Computed values

| Compound | Space group | Theory | Volume [Å³/atom] |
|---|---|---|---|
| SrYCuTe2Se | Cmcm | r²SCAN+rVV10 | 27.2 |
| UGeI6 | C2/m | r²SCAN+rVV10 | 40.9 |
| Cu14GaSi | Amm2 | r²SCAN | 11.7 |
| RhNi2Co2 | C2/m | r²SCAN | 11.4 |
| Fe5WSi4 | P4/mmm | r²SCAN | 10.7 |
| K2CaYbP2 | P-4m2 | r²SCAN+rVV10 | 30.5 |
| Ir3Te4Se2 | C2/m | r²SCAN | 22.6 |
| Ca2RhPt3Sn4 | P-4m2 | r²SCAN | 21.8 |